Cd3S2Te (space group Cm), substitutional In on the Cd site (next to 3 S and 1 Te), substitution level 1/15 | r²SCAN+rVV10 | calculated largest energy gap near the Fermi level 0.786 eV | calculated electronic gap between occupied and empty levels 0.000 eV
BaSb2Al2O7 (space group R32), Ga substituting for Al, 1 in 8 | r2SCAN | calculated largest energy gap near the Fermi level 3.733 eV | calculated electronic gap between occupied and empty levels 3.733 eV
BeCd3Te4 (space group P-43m), substitutional Ag on the Be site, substitution level 1/4 | TASK | calculated largest energy gap near the Fermi level 2.241 eV | calculated electronic gap between occupied and empty levels 0.000 eV
Na2CdSnBr6 (space group R3), neutral vacant Br site (site 2 of 2), cell size N_atoms = 30 | PBEsol | calculated largest energy gap near the Fermi level 1.855 eV | calculated electronic gap between occupied and empty levels 0.000 eV
InGa7TeSe7 (space group P1), neutral vacant Ga site (site 3 of 7), cell size N_atoms = 32 | HSE06+D3(BJ) | calculated largest energy gap near the Fermi level 0.973 eV | calculated electronic gap between occupied and empty levels 0.000 eV
Cd4SSeTe2 (space group I-42m) | AM05 | calculated largest energy gap near the Fermi level 0.582 eV | calculated electronic gap between occupied and empty levels 0.582 eV
Zn4Se3Te (space group Amm2), neutral Zn vacancy (next to 3 Se and 1 Te), 32-atom cell | HSE06 (remark: doubtful: a hybrid seldom loses a moment, so this one has probably kept a false state from its start) | calculated largest energy gap near the Fermi level 1.730 eV | calculated electronic gap between occupied and empty levels 0.000 eV | total spin magnetic moment of the cell 0.000 Bohr magnetons | highest spin moment of any atom 0.086 Bohr magnetons
Ba2CaUO6 (space group P21/c) | HSE06 | calculated largest energy gap near the Fermi level 4.137 eV | calculated electronic gap between occupied and empty levels 4.137 eV
ordered Ge0.2Si0.8O2 (space group F222), neutral vacant O site (site 2 of 3), cell size N_atoms = 30 | r2SCAN | calculated largest energy gap near the Fermi level 5.443 eV | calculated electronic gap between occupied and empty levels 5.443 eV
Li2O (space group Fm-3m), P substituting for O, 1 in 16 | r2SCAN | calculated largest energy gap near the Fermi level 3.692 eV | calculated electronic gap between occupied and empty levels 0.000 eV [experiment: undoped Li2O (Fm-3m): band gap 8.0 eV (single crystal)]
GaI2 (space group Cm), substitutional Br on the I site (site 3 of 3), substitution level 1/16 | rVV10 | calculated largest energy gap near the Fermi level 2.007 eV | calculated electronic gap between occupied and empty levels 2.007 eV
Hf2Zr3S7Se3, 2D form | vdW-DF-C09 | calculated largest energy gap near the Fermi level 0.844 eV | calculated electronic gap between occupied and empty levels 0.844 eV
ordered PtS0.5Se1.5, substitutional In on the Pt site (next to 6 Se) in a sheet, substitution level 1/12 | r²SCAN+rVV10 (remark: doubtful: the moment doesn't fit the electron count, so bands are partly filled on this k-mesh) | calculated largest energy gap near the Fermi level 1.329 eV | calculated electronic gap between occupied and empty levels 0.000 eV
Cs2Pt3S4 (space group Fmmm), substitutional Cl on the S site, substitution level 1/16 | HSE06 (remark: doubtful) | calculated largest energy gap near the Fermi level 0.987 eV
LiH3O2 (space group C2/m), neutral vacant H site (site 1 of 2), cell size N_atoms = 48 | RS-DDH (remark: doubtful) | calculated largest energy gap near the Fermi level 5.699 eV
ilmenite-type LiNbO3 (space group R-3) | r²SCANh | calculated largest energy gap near the Fermi level 5.270 eV | calculated electronic gap between occupied and empty levels 5.270 eV [experiment: LiNbO3 (ferroelectric, R3c): optical gap 3.78 eV (direct, optical absorption)]